{"compound": "Hf2Ti2C3N", "space_group": "#160", "system": "-0.8% uniaxial strain along [1-100]", "method": "PET-OMAD-S (machine-learned potential)", "ΔE vs. the undeformed cell [meV/atom]": 0.916, "uniaxial normal stress (compression negative) [GPa]": -3.326}